DFT results

When R-3c LaAlO3(01-12) on I-4 Cu2ZnSnS4(001), fit 3 is calculated with r²SCAN+rVV10, the shortest interatomic distance across the interface is 1.90 angstrom. We ran r²SCAN+rVV10 on Pm-3m YZn(100) on Fm-3m BaO(100) and found that its shortest interatomic distance across the interface is 1.98 angstrom and its interface dipole is 3.06 eV. When rubidium hexachlorostannate (110) with a gold (110) overlayer is calculated with r²SCAN+rVV10, the shortest interatomic distance across the interface is 2.63 angstrom and the interface dipole is 0.405 eV. When ferroelectric orthorhombic zirconia (100) with a MgAg (100) overlayer is calculated with r²SCAN+rVV10, the shortest interatomic distance across the interface is 1.99 angstrom and the interface dipole is -0.327 eV. We ran r²SCAN+rVV10 on P6/mmm CoSn(0001) on F-43m YNiSb(110) and found that its shortest interatomic distance across the interface is 2.38 angstrom and its interface dipole is 1.16 eV. When platinum disulfide (0001) with a magnesium (0001) overlayer is calculated with r²SCAN+rVV10, the shortest interatomic distance across the interface is 2.49 angstrom and the interface dipole is -1.51 eV. We ran r²SCAN+rVV10 on indium arsenide (110) with a pentatantalum trisilicide (110) overlayer and found that its shortest interatomic distance across the interface is 2.56 angstrom and its interface dipole is -0.258 eV. We ran r²SCAN+rVV10 on rhombohedral molybdenum disulfide (0001) with a palladium (111) overlayer and found that its shortest interatomic distance across the interface is 2.37 angstrom and its interface dipole is 0.213 eV. We ran r²SCAN+rVV10 on I4/mmm TiH2(101) on R-3m CdCl2(0001) and found that its shortest interatomic distance across the interface is 2.84 angstrom and its interface dipole is 0.0145 eV. When monoclinic zirconia (110) with a niobium (110) overlayer, coincidence cell 2 is calculated with r²SCAN+rVV10, the shortest interatomic distance across the interface is 2.06 angstrom and the interface dipole is 1.92 eV. When ferroelectric orthorhombic hafnium oxide (210) with a monoclinic molybdenum dioxide (10-1) overlayer is calculated with r²SCAN+rVV10, the shortest interatomic distance across the interface is 1.99 angstrom and the interface dipole is 1.85 eV. When copper(I) sulfide (101) with an aluminum (100) overlayer is calculated with r²SCAN+rVV10, the shortest interatomic distance across the interface is 2.37 angstrom and the interface dipole is -0.715 eV. We ran r²SCAN+rVV10 on strontium bismuth tantalate (100) with a magnesium germanium phosphide (001) overlayer and found that its shortest interatomic distance across the interface is 1.86 angstrom. When P63/mmc Tc(10-10) on R-3m KDyS2(10-14) is calculated with r²SCAN+rVV10, the shortest interatomic distance across the interface is 2.37 angstrom and the interface dipole is 1.61 eV. We ran r²SCAN+rVV10 on gallium phosphide (110) with a sodium (100) overlayer and found that its shortest interatomic distance across the interface is 2.66 angstrom and its interface dipole is -2.36 eV. When La2GeI2 (0001) with a Zr5Ge3 (0001) overlayer is calculated with r²SCAN+rVV10, the shortest interatomic distance across the interface is 3.11 angstrom and the interface dipole is -1.58 eV. When Fm-3m NdTe(100) on P-4m2 InGaSb2(001) [zincblende (100)] is calculated with r²SCAN+rVV10, the shortest interatomic distance across the interface is 3.06 angstrom and the interface dipole is -0.893 eV. We ran r²SCAN+rVV10 on magnesium orthosilicate (100) with a titanium aluminide (101) overlayer and found that its shortest interatomic distance across the interface is 2.08 angstrom and its interface dipole is 1.92 eV. We ran r²SCAN+rVV10 on Fm-3m YP(100) on Cmcm BaPdS2(010) and found that its shortest interatomic distance across the interface is 2.92 angstrom and its interface dipole is 0.923 eV. We ran r²SCAN+rVV10 on SrZn2P2 (0001) with a tungsten carbide (10-10) overlayer, coincidence cell 2 and found that its shortest interatomic distance across the interface is 1.85 angstrom and its interface dipole is 0.606 eV. When molybdenum diselenide (0001) with an yttrium dihydride (111) overlayer, coincidence cell 2 is calculated with r²SCAN+rVV10, the shortest interatomic distance across the interface is 2.73 angstrom and the interface dipole is -1.59 eV. We ran r²SCAN+rVV10 on tungsten diselenide (0001) with a cobalt monoboride (210) overlayer and found that its shortest interatomic distance across the interface is 2.40 angstrom and its interface dipole is 1.05 eV. When strontium oxide (100) with a scandium monosulfide (100) overlayer is calculated with r²SCAN+rVV10, the shortest interatomic distance across the interface is 2.35 angstrom and the interface dipole is 2.80 eV. When BaHfN2 (001) with a palladium (100) overlayer is calculated with r²SCAN+rVV10, the shortest interatomic distance across the interface is 2.12 angstrom and the interface dipole is 3.68 eV. We ran r²SCAN+rVV10 on Bi2GeTe4 (0001) with a NdGa2 (0001) overlayer and found that its shortest interatomic distance across the interface is 3.23 angstrom and its interface dipole is -0.793 eV. We ran r²SCAN+rVV10 on Fm-3m Ag(100) on Pa-3 RuTe2(100) and found that its shortest interatomic distance across the interface is 2.75 angstrom and its interface dipole is -0.248 eV. When Pm-3m YZn(100) on Pnma BaCO3(101) is calculated with r²SCAN+rVV10, the shortest interatomic distance across the interface is 2.37 angstrom and the interface dipole is 2.38 eV. When Fm-3m Pt(111) on P4/mmm Ca3BN3(110) is calculated with r²SCAN+rVV10, the shortest interatomic distance across the interface is 2.12 angstrom and the interface dipole is 3.08 eV. We ran r²SCAN+rVV10 on Cmcm Pd3Te2(010) on P4mm BaTiO3(100) and found that its shortest interatomic distance across the interface is 2.32 angstrom and its interface dipole is -0.0652 eV. When lithium sulfide (110) with a silver (110) overlayer, coincidence cell 3 is calculated with r²SCAN+rVV10, the shortest interatomic distance across the interface is 2.63 angstrom and the interface dipole is 1.02 eV. When Ca4Bi2O (001) with an yttrium pyrogermanate (001) overlayer is calculated with r²SCAN+rVV10, the shortest interatomic distance across the interface is 2.24 angstrom. When La4Ti3O12 (01-12) with a platinum manganese (101) overlayer, coincidence cell 2 is calculated with r²SCAN+rVV10, the shortest interatomic distance across the interface is 1.91 angstrom.